Calculated properties

Formula & System & Theory & Remark & Result \\
\hline
solid Tl(C12H28NP2S2) (C12H28NP2S2 has SMILES CC(C)P(=S)(N=P([S-])(C(C)C)C(C)C)C(C)C) & molecular solid, P-1, 2 f.u. per primitive cell & PBE0-D4//rev-vdW-DF2 & the same calculation in rev-vdW-DF2 missed its lab check on differences between like compounds & static sublimation energy without vibrational contributions 140.8 kJ/mol; subl. enthalpy (298 K) 137.4 kJ/mol; ΔE_disp (D4 part of the static sublimation energy) 143.3 kJ/mol \\
amorphous Ga-Zn mixed oxide with a molar Ga-to-Zn ratio of 1:1 & O atom (bonded to 1 Ga and 3 Zn; 3.69 Å from the defect) at interstitial H (charge +1; as a hydroxyl; nearest metals Zn at 2.4 Å, Zn at 2.4 Å, Zn at 2.6 Å, Ga at 2.7 Å and Zn at 2.7 Å) & LAK on r2SCAN geometries & such values missed their lab check; a learned potential made the glass; includes a lasting rearrangement of the glass & NQCC C_Q for ¹⁷O -3.13 MHz \\
ZnO (space group P63mc) with 1.39% S occupancy of the O sites (5.9×10²⁰ S atoms per cm³) & periodically repeated neutral dopants, lattice constants fixed at the undoped r2SCAN values, no SOC & r²SCAN & not checked against measurements & number of mobile carriers per dopant in the bands of the host 0.00 \\
reaction Ti(N(CH3)2)4(g) + 9/4 [AlH(CH3)2]2(g) → Al3Ti(s) + 3/2 Al(CH3)3(g) + 4 CH3NCH2(g) + 2 H2(g) + 9/2 CH4(g) & - & ωB97M(2) with measured sublimation enthalpies and rev-vdW-DF2's formation energy of the solid & the same calculation in ωB97M-V missed its lab check & 298 K reaction enthalpy 3.04 eV \\
NH₂ adsorbed on the bare (0001) facet of Re & not dissociated, surface concentration 0.95E14 cm-2 & r2SCAN+rVV10 & this method missed its lab check & Ead (negative values indicate attraction to the surface) -3.34 eV \\
bare monoclinic HfO2(-111) & band of the symmetric Hf-O stretch of O bonded to two Hf (one mode per cell) at the reacting site after the step HfCl3* → HfCl2* + Cl* (earlier: HfCl4 dissociates at its bond to Cl), 1.3 nm² cell & r2SCAN+rVV10 & not checked against measurements; the product may have lower forms & infrared intensity per cell for polarization perpendicular to the surface 14 km/mol \\
InGaZnO4 (R3m) with Ge on 11.1% of the Zn sites (1.4×10²¹ cm⁻³) & crystal with Ga and Zn in separate layers, periodic array of neutral dopants, at the undoped r2SCAN lattice, site symmetry m & r²SCAN & not checked against measurements & mean normal strain (εxx + εyy + εzz)/3 on freeing the cell 0.368 %; eigenstrain along the c axis 0.570 %; strain ⊥ c expected on cell optimisation 0.266 %; doping-induced linear strain coefficient β (ε = βN) 2.70 Å³; calculated Eg(strained) − Eg(unstrained) for the dopant-induced lattice strain alone -0.048 eV \\
(111)-oriented TiN with one NH on every N site of the next growth layer & Ti atom (in C7H13N2Ti; bonded to 2 N and 5 C, and to N of the surface) of the adsorbed product of the step N-Ti(C5H5)(NMe2)2* + NH3 → N-Ti(C5H5)(NH2)(NMe2)* + HNMe2 (earlier: TiCp(NMe2)3 binds at N-H and loses NMe2 as HNMe2), at a coverage of 1.08/nm² & RPBE ΔSCF on r2SCAN+rVV10 geometries & its lab check passed, but had no case like this; an idealized termination; the product may have lower forms; less sure for a transition metal in a compound & ΔEB(Ti 2p3/2) relative to the substrate line 0.91 eV \\